Simulation summary

CaNb₂CN₂ (R3̄m)
functional: r2SCAN
volume: 11.8 Å³ per atom

MnTi2O5 (Cmcm)
functional: r2SCAN+U
calculated band gap: 1.97 eV

stannite-type Cu₂HgSiTe₄
functional: HSE06
calculated least direct gap: 0.84 eV

FeIr₈ (I4/mmm)
functional: PBEsol
mean spin polarisation of a current that phonons alone scatter: 7 %
largest spin polarisation along any direction of a current that phonons alone scatter: 9 %
size of the mean spin polarisation of a current that phonons alone scatter: 7 %
phonon-limited resistivity at 300 K along the best direction: 13.07 μΩ cm

BaOsIrB₂ (I4̄m2)
functional: r2SCAN
density: 9.91 g/cm³
energy above competing phases: -2 meV/atom
cohesive energy: 6.37 eV/atom
states at Fermi level: 0.54 per eV per atom

VB₂O₄ (Pbcn)
functional: r2SCAN+U
calculated band gap: 2.59 eV

CaV₄O₁₁ (C2/m)
functional: r2SCAN
bulk modulus: 61 GPa

CsRb₂Ag₂GaS₄ (P2₁/c), temperature: 300
functional: r2SCAN+rVV10
lattice thermal conductivity along c at 300 K by the Boltzmann equation in r2SCAN: 0.21 W/(m K)

BaCuO2(O2) (P-1)
functional: Boltzmann equation in r2SCAN+U
remark: without scattering by spins
ratio of the best direction's lattice thermal conductivity to the worst's at 300 K by the Boltzmann equation in r2SCAN+U: 1.53
lattice thermal conductivity in its worst direction at 300 K by the Boltzmann equation in r2SCAN+U: 2.14 W/(m K)
mean lattice thermal conductivity in r2SCAN+U at 300 K: 2.65 W/(m K)

VS3 (Pnnm)
functional: r2SCAN
formation energy: -0.72 eV per atom

TiV₆O₈ (I4̄2m)
functional: r2SCAN+U
calculated least direct gap: 1.03 eV

Ca₂(O₂)F₂ (C2/m)
functional: r2SCAN+rVV10
bulk modulus: 95 GPa

Th₃RuAsO₅ (P4/nmm), (103) surface plane
functional: r2SCAN
surface energy: 1.11 J/m²

Fe₂CoRh (Fm3̄m)
functional: r2SCAN
largest atomic moment: 3.28 μB
magnetisation: 2.15 T
size of the spin polarisation at Fermi level: 58 %
lead of parallel spins over the best other order: 252 meV per magnetic atom

Cs₃KBa₃Zn₄Sn₄Te₁₇ (R3m)
functional: r2SCAN+rVV10
density: 4.63 g/cm³
energy above competing phases: 98 meV/atom
cohesive energy: 3.09 eV/atom

Ba2CeMnO6 (Fm-3m)
functional: r2SCAN
density: 6.60 g/cm³
energy above competing phases: 17 meV/atom
cohesive energy: 5.85 eV/atom